DFT results

- O3-sodium cobalt oxide in #166, +2% uniaxial strain along [1-100]: WC (remark: doubtful) hole effective mass (harmonic mean over directions) 4.657 m0
- cubic perovskite lead metastannate: MACE-MPA-0 (machine-learned potential) bulk modulus 148 GPa